{"formula": "yttrium aluminum oxide Y3AlO6", "sg": "Cmc2_1", "xc": "r2SCAN+rVV10", "heat of formation [eV/atom]": -3.80}
{"formula": "Y3Cu4W8AsO32", "sg": "C2", "case": "treated as non-magnetic", "xc": "HSE", "heat of formation [eV/atom]": -2.11}
{"formula": "lutetium yttrium molybdenum fluoride LuY7Mo8F48", "sg": "R-3", "xc": "r2SCAN+U", "heat of formation [eV/atom]": -3.59}
{"formula": "calcium aluminum chromium oxide Ca4Al6CrO16", "sg": "I-4", "xc": "HSE", "heat of formation [eV/atom]": -2.95}